DFT results

cubic MoMgSrCdO6 [F-43m] by HSE06 hybrid DFT => average volume per atom 12 A^3/atom
monoclinic ScYSrTe4 [P2/m], biaxial ε∥ = +1.6%, (001) plane by DFT (PBEsol) => average volume per atom 35 A^3/atom
Hf8Rh2AgAu [I4/mmm], -2% biaxial strain in the (110) plane by DFT (PBEsol) => average volume per atom 19 A^3/atom
trigonal HgPbSSe [P3m1] by DFT (PBEsol) => average volume per atom 28 A^3/atom